Within r2SCAN+rVV10 with HSE06 band edges, BiTeCl on MoS2 is found to have a band offset CBM(BiTeCl) − CBM(MoS2) of -1.657 eV.
Bi2Te2Se on SnSe2 was studied in r2SCAN+rVV10 with HSE06 band edges, where its band offset CBM(Bi2Te2Se) − CBM(SnSe2) equals -0.120 eV.
the 2D heterostructure BiTeI/InSe was studied in r2SCAN+rVV10 with HSE06 band edges, where its band offset CBM(BiTeI) − CBM(InSe) equals -1.250 eV.
BiTeBr on ZrS2 was studied in r2SCAN+rVV10 with HSE06 band edges, where its band offset CBM(BiTeBr) − CBM(ZrS2) equals -0.671 eV.
Within r2SCAN+rVV10 with HSE06 band edges, the 2D heterostructure SnS2/BiOI is found to have a band offset CBM(SnS2) − CBM(BiOI) of -0.066 eV.
Within r2SCAN+rVV10 with HSE06 band edges, the 2D heterostructure Bi2Te2S/In2Se3-tet is found to have a band offset CBM(Bi2Te2S) − CBM(In2Se3-tet) of -1.065 eV.
Within r2SCAN+rVV10 with HSE06 band edges, the 2D heterostructure Bi2Te2S/PtSeS is found to have a band offset CBM(Bi2Te2S) − CBM(PtSeS) of -0.554 eV.
Within r2SCAN+rVV10 with HSE06 band edges, the 2D heterostructure Bi2Te3/GeH (remark: unreliable, as it has next to no gap) is found to have a band offset CBM(Bi2Te3) − CBM(GeH) of -1.927 eV.
the 2D heterostructure Bi2Se3/antimonene was studied in r2SCAN+rVV10 with HSE06 band edges (remark: unreliable, as it has next to no gap), where its band offset CBM(Bi2Se3) − CBM(antimonene) equals -1.923 eV.
PbI2 on In2Se3-up was studied in r2SCAN+rVV10 with HSE06 band edges, where its band offset CBM(PbI2) − CBM(In2Se3-up) equals 1.027 eV.
Within r2SCAN+rVV10 with HSE06 band edges, the 2D heterostructure TiNBr/Bi2Te2S (remark: unreliable, as it has next to no gap) is found to have a band offset CBM(TiNBr) − CBM(Bi2Te2S) of -0.194 eV.
Within r2SCAN+rVV10 with HSE06 band edges, the 2D heterostructure BiClTe/WSi2N4 is found to have a band offset CBM(BiClTe) − CBM(WSi2N4) of -1.548 eV.
the 2D heterostructure SnSe/PbI2 was studied in r2SCAN+rVV10 with HSE06 band edges, where its band offset CBM(SnSe) − CBM(PbI2) equals 1.150 eV.
Within r2SCAN+rVV10 with HSE06 band edges, PbI2 on Mo0.75W0.25S2 is found to have a band offset CBM(PbI2) − CBM(Mo0.75W0.25S2) of -0.240 eV.
the 2D heterostructure SnS2/Bi2Te2Se was studied in r2SCAN+rVV10 with HSE06 band edges, where its band offset CBM(SnS2) − CBM(Bi2Te2Se) equals 0.261 eV.
Within r2SCAN+rVV10 with HSE06 band edges, the 2D heterostructure Bi2Te2Se/HfNBr is found to have a band offset CBM(Bi2Te2Se) − CBM(HfNBr) of -1.040 eV.
Within r2SCAN+rVV10 with HSE06 band edges, the 2D heterostructure BiClTe/HfNCl is found to have a band offset CBM(BiClTe) − CBM(HfNCl) of -0.425 eV.
the 2D heterostructure ZrNI/BiBrTe was studied in r2SCAN+rVV10 with HSE06 band edges, where its band offset CBM(ZrNI) − CBM(BiBrTe) equals 0.387 eV.
Within r2SCAN+rVV10 with HSE06 band edges, Sb2Te3 on BiBrTe is found to have a band offset CBM(Sb2Te3) − CBM(BiBrTe) of 0.160 eV.